Simulation summary

Q: What does binary-encounter-Bethe (BEB) theory on Hartree-Fock orbitals with an ωB97M-V threshold give for gaseous ZnCp2 (name: bis(cyclopentadienyl)zinc) (remark: not checked against measurements)?
A: The peak electron-impact total ionization cross section (TICS) is 24.4 Å² and the electron energy at the ionization cross section maximum is 74 eV.

Q: What does binary-encounter-Bethe (BEB) theory on Hartree-Fock orbitals with an ωB97M-V threshold give for gaseous ZnEt(NH2) (name: amido(ethyl)zinc) (remark: not checked against measurements)?
A: The peak electron-impact total ionization cross section (TICS) is 11.2 Å² and the electron energy at the ionization cross section maximum is 78 eV.

Task: estimate the binary-encounter-Bethe (BEB) theory on Hartree-Fock orbitals with an ωB97M-V threshold result for gaseous TaCl3Br2 (name: dibromotrichlorotantalum) (remark: not checked against measurements; Hartree-Fock's electronic state may differ from DFT's).
Answer: peak electron-impact total ionization cross section (TICS) 19.7 Å² and electron energy at the ionization cross section maximum 70 eV

Task: estimate the binary-encounter-Bethe (BEB) theory on Hartree-Fock orbitals with an ωB97M-V threshold result for gaseous IrHF3 (name: trifluorohydridoiridium) (remark: not checked against measurements; its ionization threshold is unsure; Hartree-Fock's electronic state may differ from DFT's).
Answer: peak electron-impact total ionization cross section (TICS) 7.59 Å² and electron energy at the ionization cross section maximum 111 eV

Q: What does binary-encounter-Bethe (BEB) theory on Hartree-Fock orbitals with an ωB97M-V threshold give for gaseous Al(NH3) (name: amminealuminium) (remark: not checked against measurements; a structure keeps a stray imaginary mode)?
A: The peak electron-impact total ionization cross section (TICS) is 9.45 Å² and the electron energy at the ionization cross section maximum is 40 eV.

Task: estimate the binary-encounter-Bethe (BEB) theory on Hartree-Fock orbitals with an ωB97M-V threshold result for gaseous TaCl2(NH2) (name: amidodichlorotantalum) (remark: not checked against measurements; Hartree-Fock's electronic state may differ from DFT's; a ground state's spin is unsure; spin-contaminated).
Answer: peak electron-impact total ionization cross section (TICS) 13.6 Å² and electron energy at the ionization cross section maximum 70 eV

Task: estimate the binary-encounter-Bethe (BEB) theory on Hartree-Fock orbitals with an ωB97M-V threshold result for gaseous Cr(CO)5 (name: pentacarbonylchromium) (remark: not checked against measurements; its ionization threshold is unsure; Hartree-Fock's electronic state may differ from DFT's).
Answer: peak electron-impact total ionization cross section (TICS) 16.0 Å² and electron energy at the ionization cross section maximum 100 eV

Q: What does binary-encounter-Bethe (BEB) theory on Hartree-Fock orbitals with an ωB97M-V threshold give for gaseous Ti(SH)4 (name: tetrakis(sulfanyl)titanium) (remark: not checked against measurements; Hartree-Fock's electronic state may differ from DFT's)?
A: The peak electron-impact total ionization cross section (TICS) is 18.6 Å² and the electron energy at the ionization cross section maximum is 64 eV.

Task: estimate the binary-encounter-Bethe (BEB) theory on Hartree-Fock orbitals with an ωB97M-V threshold result for gaseous Zr(NH2)2(NMe2) (name: diamido(dimethylamido)zirconium) (remark: not checked against measurements; Hartree-Fock's electronic state may differ from DFT's).
Answer: peak electron-impact total ionization cross section (TICS) 18.2 Å² and electron energy at the ionization cross section maximum 73 eV

Task: estimate the binary-encounter-Bethe (BEB) theory on Hartree-Fock orbitals with an ωB97M-V threshold result for gaseous BMeBr2 (name: dibromo(methyl)borane) (remark: not checked against measurements).
Answer: peak electron-impact total ionization cross section (TICS) 12.2 Å² and electron energy at the ionization cross section maximum 66 eV

Q: What does binary-encounter-Bethe (BEB) theory on Hartree-Fock orbitals with an ωB97M-V threshold give for gaseous GaOCl (name: chlorooxogallium) (remark: not checked against measurements)?
A: The peak electron-impact total ionization cross section (TICS) is 7.42 Å² and the electron energy at the ionization cross section maximum is 80 eV.

Q: What does binary-encounter-Bethe (BEB) theory on Hartree-Fock orbitals with an ωB97M-V threshold give for gaseous OsO2 (name: osmium dioxide) (remark: not checked against measurements; Hartree-Fock's electronic state may differ from DFT's)?
A: The peak electron-impact total ionization cross section (TICS) is 6.95 Å² and the electron energy at the ionization cross section maximum is 92 eV.

Task: estimate the binary-encounter-Bethe (BEB) theory on Hartree-Fock orbitals with an ωB97M-V threshold result for gaseous SiF(OMe)2 (name: fluorodimethoxosilicon) (remark: not checked against measurements).
Answer: peak electron-impact total ionization cross section (TICS) 11.5 Å² and electron energy at the ionization cross section maximum 90 eV

Task: estimate the binary-encounter-Bethe (BEB) theory on Hartree-Fock orbitals with an ωB97M-V threshold result for gaseous CrF4 (name: chromium tetrafluoride) (remark: not checked against measurements; its ionization threshold is unsure; Hartree-Fock's electronic state may differ from DFT's).
Answer: peak electron-impact total ionization cross section (TICS) 6.36 Å² and electron energy at the ionization cross section maximum 130 eV

Q: What does binary-encounter-Bethe (BEB) theory on Hartree-Fock orbitals with an ωB97M-V threshold give for gaseous SiF(NMe2)2 (name: bis(dimethylamido)fluorosilicon) (remark: not checked against measurements)?
A: The peak electron-impact total ionization cross section (TICS) is 18.5 Å² and the electron energy at the ionization cross section maximum is 80 eV.

Q: What does binary-encounter-Bethe (BEB) theory on Hartree-Fock orbitals with an ωB97M-V threshold give for gaseous Ta(CF3)F4 (name: tetrafluoro(trifluoromethyl)tantalum) (remark: not checked against measurements; Hartree-Fock's electronic state may differ from DFT's)?
A: The peak electron-impact total ionization cross section (TICS) is 10.7 Å² and the electron energy at the ionization cross section maximum is 126 eV.

Task: estimate the binary-encounter-Bethe (BEB) theory on Hartree-Fock orbitals with an ωB97M-V threshold result for gaseous HfF4(SMe2) (name: (dimethyl sulfide)tetrafluorohafnium) (remark: not checked against measurements; Hartree-Fock's electronic state may differ from DFT's).
Answer: peak electron-impact total ionization cross section (TICS) 14.9 Å² and electron energy at the ionization cross section maximum 96 eV

Task: estimate the binary-encounter-Bethe (BEB) theory on Hartree-Fock orbitals with an ωB97M-V threshold result for gaseous InCl2(OMe) (name: dichloro(methoxo)indium) (remark: not checked against measurements).
Answer: peak electron-impact total ionization cross section (TICS) 14.0 Å² and electron energy at the ionization cross section maximum 79 eV

Q: What does binary-encounter-Bethe (BEB) theory on Hartree-Fock orbitals with an ωB97M-V threshold give for gaseous ZrCp(NMe2) (name: (cyclopentadienyl)(dimethylamido)zirconium) (remark: not checked against measurements; Hartree-Fock's electronic state may differ from DFT's)?
A: The peak electron-impact total ionization cross section (TICS) is 24.4 Å² and the electron energy at the ionization cross section maximum is 70 eV.

Task: estimate the binary-encounter-Bethe (BEB) theory on Hartree-Fock orbitals with an ωB97M-V threshold result for gaseous GaMe2(OEt) (name: ethoxodimethylgallium) (remark: not checked against measurements).
Answer: peak electron-impact total ionization cross section (TICS) 15.6 Å² and electron energy at the ionization cross section maximum 79 eV

Q: What does binary-encounter-Bethe (BEB) theory on Hartree-Fock orbitals with an ωB97M-V threshold give for gaseous CrOBr (name: bromooxochromium) (remark: not checked against measurements; its ionization threshold is unsure; Hartree-Fock's electronic state may differ from DFT's)?
A: The peak electron-impact total ionization cross section (TICS) is 8.33 Å² and the electron energy at the ionization cross section maximum is 76 eV.

Task: estimate the binary-encounter-Bethe (BEB) theory on Hartree-Fock orbitals with an ωB97M-V threshold result for gaseous WCl (name: tungsten monochloride) (remark: not checked against measurements; its ionization threshold is unsure; Hartree-Fock's electronic state may differ from DFT's).
Answer: peak electron-impact total ionization cross section (TICS) 9.35 Å² and electron energy at the ionization cross section maximum 62 eV

Q: What does binary-encounter-Bethe (BEB) theory on Hartree-Fock orbitals with an ωB97M-V threshold give for gaseous HfCpF (name: (cyclopentadienyl)fluorohafnium) (remark: not checked against measurements; its ionization threshold is unsure; Hartree-Fock's electronic state may differ from DFT's; spin-contaminated)?
A: The peak electron-impact total ionization cross section (TICS) is 16.1 Å² and the electron energy at the ionization cross section maximum is 73 eV.

Task: estimate the binary-encounter-Bethe (BEB) theory on Hartree-Fock orbitals with an ωB97M-V threshold result for gaseous ZrEt (name: ethylzirconium) (remark: not checked against measurements; Hartree-Fock's electronic state may differ from DFT's; a ground state's spin is unsure).
Answer: peak electron-impact total ionization cross section (TICS) 12.2 Å² and electron energy at the ionization cross section maximum 58 eV

Q: What does binary-encounter-Bethe (BEB) theory on Hartree-Fock orbitals with an ωB97M-V threshold give for gaseous RhF2(NH2) (name: amidodifluororhodium) (remark: not checked against measurements; Hartree-Fock's electronic state may differ from DFT's; a ground state's spin is unsure)?
A: The peak electron-impact total ionization cross section (TICS) is 8.91 Å² and the electron energy at the ionization cross section maximum is 102 eV.

Q: What does binary-encounter-Bethe (BEB) theory on Hartree-Fock orbitals with an ωB97M-V threshold give for gaseous Ni(EtCp)2 (name: bis(ethylcyclopentadienyl)nickel) (remark: not checked against measurements; Hartree-Fock's electronic state may differ from DFT's)?
A: The peak electron-impact total ionization cross section (TICS) is 34.0 Å² and the electron energy at the ionization cross section maximum is 77 eV.

Q: What does binary-encounter-Bethe (BEB) theory on Hartree-Fock orbitals with an ωB97M-V threshold give for gaseous HfCl(NH2) (name: amidochlorohafnium) (remark: not checked against measurements; Hartree-Fock's electronic state may differ from DFT's; the spin-orbit correction may lower a closed shell slightly too much)?
A: The peak electron-impact total ionization cross section (TICS) is 10.8 Å² and the electron energy at the ionization cross section maximum is 64 eV.

Task: estimate the binary-encounter-Bethe (BEB) theory on Hartree-Fock orbitals with an ωB97M-V threshold result for gaseous EtCp (name: ethylcyclopentadienyl radical) (remark: its ionization threshold is unsure).
Answer: peak electron-impact total ionization cross section (TICS) 16.0 Å²

Q: What does binary-encounter-Bethe (BEB) theory on Hartree-Fock orbitals with an ωB97M-V threshold give for gaseous BMe2(PH3) (name: dimethyl(phosphine)boron) (remark: not checked against measurements)?
A: The peak electron-impact total ionization cross section (TICS) is 13.3 Å² and the electron energy at the ionization cross section maximum is 66 eV.

Q: What does binary-encounter-Bethe (BEB) theory on Hartree-Fock orbitals with an ωB97M-V threshold give for gaseous Ga(tBu)3 (name: tris(tert-butyl)gallium) (remark: not checked against measurements)?
A: The peak electron-impact total ionization cross section (TICS) is 35.4 Å² and the electron energy at the ionization cross section maximum is 74 eV.

Q: What does binary-encounter-Bethe (BEB) theory on Hartree-Fock orbitals with an ωB97M-V threshold give for gaseous Al(nPr)Cl2 (name: dichloro(propyl)aluminium) (remark: not checked against measurements)?
A: The peak electron-impact total ionization cross section (TICS) is 16.5 Å² and the electron energy at the ionization cross section maximum is 71 eV.

Q: What does binary-encounter-Bethe (BEB) theory on Hartree-Fock orbitals with an ωB97M-V threshold give for gaseous NbF5(AsH3) (name: (arsine)pentafluoroniobium) (remark: not checked against measurements; Hartree-Fock's electronic state may differ from DFT's)?
A: The peak electron-impact total ionization cross section (TICS) is 11.8 Å² and the electron energy at the ionization cross section maximum is 104 eV.